Calculations on monoclinic NaSb in P2$_{1}$/c (temperature: 300, mass of: Na, mass: 1.0) with Boltzmann equation in r2SCAN, with Na's mass set to 1 yield a Tr(κ$_{ph}$)/3 at room temperature from the phonon Boltzmann equation at the r2SCAN level, with one atomic species assigned a different mass of 1.53 W/mK, a r2SCAN Boltzmann-transport lattice thermal conductivity κ$_{l}$ along the best-conducting direction at room temperature after mass substitution on one element of 2.35 W/mK, a r2SCAN BTE phonon thermal conductivity κ$_{ph}$ in the direction of poorest heat conduction at room temperature, with one element assigned a different mass of 1.07 W/mK, a ratio of maximum to minimum directional lattice thermal conductivity at room temperature from the Boltzmann transport equation with r2SCAN and an altered atomic mass for one element of 2.19, a r2SCAN BTE isotope-pure κ$_{ph}$ at room temperature, averaged over directions, with one element assigned a different mass of 1.54 W/mK and an average phonon linewidth-to-frequency ratio at room temperature from the r2SCAN Boltzmann transport equation with the mass of one element modified of 7.89 %.
With r2SCAN meta-GGA, we obtain for CdZn2Se3 in Cc a r2SCAN electronic dielectric constant of 6.49.
Calculations on cubic Cu$_{3}$HfTe$_{4}$ in P$\bar{4}$3m with r2SCAN+rVV10 yield a hyperbolic window width ΔE of 0.00 eV, a chroma in the L*a*b* color space of 12, a L* value of 60.6, a colour coordinate a* of -4, a CIE 1976 colour parameter b* of -12 and a minimum plasma frequency over polarization directions of 2.55 eV.
Calculations on orthorhombic ZrNb$_{2}$C$_{3}$ in Immm with r2SCAN, from the optical spectrum yield a plasma frequency of the conduction electrons of 6.11 eV.